{"formula": "kesterite Ag2ZnGeS4", "xc": "DFT (r2SCAN)", "elastic tensor component C16 [GPa]": -0.3}
{"formula": "Mg2TiTa2N6", "sg": "C2/m, No. 12", "xc": "DFT (r2SCAN)", "elastic tensor component C11 [GPa]": 506, "elastic tensor component C12 [GPa]": 99.2, "elastic tensor component C13 [GPa]": 64.7, "elastic tensor component C22 [GPa]": 459, "elastic tensor component C23 [GPa]": 55.8, "elastic tensor component C33 [GPa]": 302}
{"formula": "CaMgAg2Ga2", "sg": "P-3m1, No. 164", "xc": "DFT (r2SCAN)", "elastic tensor component C11 [GPa]": 135, "elastic tensor component C12 [GPa]": 55.5, "elastic tensor component C13 [GPa]": 28.2, "elastic tensor component C33 [GPa]": 77.6, "elastic tensor component C44 [GPa]": 23.3, "elastic tensor component C14 [GPa]": 7.4}
{"formula": "C4H10CaN8O6", "sg": "P-1", "xc": "r2SCAN+rVV10", "elastic tensor component C45 [GPa]": -10.1, "elastic tensor component C46 [GPa]": 5.9, "elastic tensor component C56 [GPa]": -1.3}
{"formula": "Sc2Pd4CuSn", "sg": "R-3m, No. 166", "xc": "DFT (r2SCAN)", "elastic tensor component C11 [GPa]": 212, "elastic tensor component C12 [GPa]": 110, "elastic tensor component C13 [GPa]": 95.9, "elastic tensor component C33 [GPa]": 221, "elastic tensor component C44 [GPa]": 20.6, "elastic tensor component C14 [GPa]": -29.6}
{"formula": "CaVP4O12", "sg": "C2/c", "xc": "r2SCAN+U", "elastic tensor component C11 [GPa]": 74.0, "elastic tensor component C12 [GPa]": 28.5, "elastic tensor component C13 [GPa]": 28.9, "elastic tensor component C22 [GPa]": 119, "elastic tensor component C23 [GPa]": 58.4, "elastic tensor component C33 [GPa]": 72.3}
{"formula": "Pd5Sb", "sg": "Cmmm, No. 65", "xc": "DFT (r2SCAN)", "elastic tensor component C44 [GPa]": 76.7, "elastic tensor component C55 [GPa]": 40.8, "elastic tensor component C66 [GPa]": 67.7}
{"formula": "C12H14N2OS", "sg": "P-1, No. 2", "xc": "r2SCAN+rVV10", "elastic tensor component C45 [GPa]": -1.4, "elastic tensor component C46 [GPa]": 0.3, "elastic tensor component C56 [GPa]": 2.6}